Computed values

- SrCl2 [Pnnm], on the lattice of CaCl2: GGA-PBEsol lowest zone-center optical phonon frequency (negative if imaginary) -33.39 cm^-1, direction-averaged optical dielectric constant 2.972, n∞ (orientational average) 1.724; vs measured: unstrained SrCl2 (Fm-3m): refractive index 1.6; unstrained SrCl2 (fluorite, Fm-3m): electronic permittivity 2.72 (low temperature)
- Ag2HgSiS2Se2 [Fmm2]: SevenNet-0+D3(BJ) (machine-learned potential) lowest zone-center optical phonon frequency (negative if imaginary) 16.10 cm^-1
- cubic Sc2GeO4 [Fd-3m]: GGA-PBEsol lowest zone-center optical phonon frequency (negative if imaginary) 138.4 cm^-1
- rhombohedral GaAl6P4As3 [R3m]: PET-MAD-S 1.6 (machine-learned potential) lowest zone-center optical phonon frequency (negative if imaginary) 45.23 cm^-1
- cubic MnRhCoGe [F-43m]: r²SCAN lowest zone-center optical phonon frequency (negative if imaginary) 200.9 cm^-1
- Rh2AuGe [Fm-3m]: SevenNet-0 (machine-learned potential) lowest zone-center optical phonon frequency (negative if imaginary) 74.33 cm^-1
- CS2 [P42/mnm], at 2 GPa: DFT-LDA lowest zone-center optical phonon frequency (negative if imaginary) 82.60 cm^-1
- rhombohedral Y2Hf2Ir3 [R-3m]: SevenNet-0 (machine-learned potential) (remark: doubtful: it relaxed to a cell whose proportions differ from the given one's by over 8%) lowest zone-center optical phonon frequency (negative if imaginary) 58.01 cm^-1
- orthorhombic HfV2C [Cmcm]: MACE-MPA-0 (machine-learned potential) lowest zone-center optical phonon frequency (negative if imaginary) 94.75 cm^-1
- monoclinic Sc2Pd3Au4 [C2/m]: GGA-PBEsol lowest zone-center optical phonon frequency (negative if imaginary) 68.54 cm^-1
- rhombohedral PdCu2Cd2 [R-3m]: GGA-PBEsol lowest zone-center optical phonon frequency (negative if imaginary) 90.52 cm^-1
- rhombohedral PbCdTe2 [R3m]: GGA-PBEsol lowest zone-center optical phonon frequency (negative if imaginary) 13.95 cm^-1
- tetragonal UCuP2 [P4/nmm]: r²SCAN (remark: doubtful) lowest zone-center optical phonon frequency (negative if imaginary) 68.17 cm^-1
- FeMn4In5 [P4/mmm]: SevenNet-l3i5 (machine-learned potential) (remark: doubtful: it relaxed to a cell whose proportions differ from the given one's by over 8%) lowest zone-center optical phonon frequency (negative if imaginary) 38.73 cm^-1
- orthorhombic W11Ru [Immm]: PET-OMAD-S (machine-learned potential) lowest zone-center optical phonon frequency (negative if imaginary) 104.8 cm^-1
- orthorhombic ordered Mg0.625Zn0.375 [Cmmm]: PET-MAD-S 1.6 (machine-learned potential) lowest zone-center optical phonon frequency (negative if imaginary) 44.44 cm^-1